DFT results

Task: estimate the PET-MAD (a learned potential) result for the C-segregated Σ3(112) Mo GB (2-fold cell, interstitial site 1).
Answer: segregation energy per defect -1.28 eV and excess volume 0.300 Å

Task: estimate the PET-MAD (a learned potential) result for a (11-21) grain boundary in ruthenium with sulfur occupying interstice 1 and replacing the host atoms at the spacious and compressed sites.
Answer: segregation energy per defect -1.14 eV, boundary energy -1.93 J/m² and excess volume 2.00 Å

Task: estimate the LDA (Quantum ESPRESSO, on a learned potential's structure) result for a Σ3(112) twin boundary in molybdenum with sulfur replacing the host atom at the small-volume site in a 2-fold supercell.
Answer: segregation energy per defect -0.857 eV

Task: estimate the PET-MAD (a learned potential) result for the Ir Σ27(115) GB with Cl segregated to the large-volume substitutional site.
Answer: segregation energy per defect -2.42 eV and excess volume 0.877 Å

Q: What does PET-MAD (a learned potential) give for the O-doped Ru (10-13) GB (model 2, interstitial sites 1, 2 and 3 occupied)?
A: The segregation energy per defect is -1.13 eV, the boundary energy is -1.51 J/m² and the excess volume is 1.16 Å.

Q: What does PET-MAD (a learned potential) give for a Σ11(113) grain boundary in Cu with Cl in hole 1 and its tight atom taken out, in a 2-fold cell?
A: The segregation energy per defect is -0.601 eV, the boundary energy is 0.336 J/m² and the excess volume is 1.03 Å.

Q: What does PET-MAD (a learned potential) give for the S-doped Cu Σ13(134) GB (S_Cu at the tight site)?
A: The segregation energy per defect is -0.951 eV, the boundary energy is 0.445 J/m² and the excess volume is 0.659 Å.

Task: estimate the LDA (VASP, on a learned potential's structure) result for Cu Σ5(310) GB + C_i (site 1) + C_i (site 3).
Answer: segregation energy per defect -0.538 eV and boundary energy 0.179 J/m²

Task: estimate the DFT-r2SCAN result for a Σ11(332) GB in Cu with interstitial P at site 1.
Answer: segregation energy per defect -0.105 eV, boundary energy 0.732 J/m², excess volume 0.602 Å and specific resistance 0.3859 fΩ m²

Task: estimate the LDA (VASP, on a learned potential's structure) result for a (10-11) grain boundary in ruthenium with carbon occupying interstice 3 and replacing the host atom at the compressed site.
Answer: segregation energy per defect -0.849 eV and boundary energy -1.45 J/m²

Q: What does PET-MAD (a learned potential) give for a Σ17(334) grain boundary in Mo with its roomy atom taken out?
A: The segregation energy per defect is -2.60 eV, the boundary energy is 1.82 J/m² and the excess volume is 0.191 Å.

Q: What does PET-MAD (a learned potential) give for a Σ27(115) grain boundary in Cu with O in hole 1 and S for its roomy atom, in a 2-fold cell?
A: The segregation energy per defect is -0.824 eV, the boundary energy is -0.0179 J/m² and the excess volume is 1.08 Å.

Q: What does r²SCAN (our DFT code, on a learned potential's structure, coarse mesh) give for a (10-13) grain boundary in Ru with C in hole 1 and S for its roomy atom?
A: The segregation energy per defect is -1.10 eV and the boundary energy is -0.692 J/m².

Q: What does PET-OMATPES (a learned potential) give for the Σ5(210) Co GB interstitially co-doped with P at position 1 and H at position 2?
A: The segregation energy per defect is -0.865 eV, the boundary energy is -0.511 J/m² and the excess volume is 0.817 Å.

Task: estimate the PET-MAD (a learned potential) result for the Mo Σ5(310) grain boundary co-doped with one O atom in void 3 and one C atom in place of Mo at the roomy site.
Answer: segregation energy per defect -1.82 eV, boundary energy -2.06 J/m² and excess volume 0.973 Å

Task: estimate the DFT-r2SCAN result for the Mo Σ5(310) grain boundary co-doped with one P atom in void 1 and one Cl atom in place of Mo at the roomy site.
Answer: segregation energy per defect -1.96 eV, boundary energy -2.16 J/m², excess volume 1.90 Å and specific resistance 1.309 fΩ m²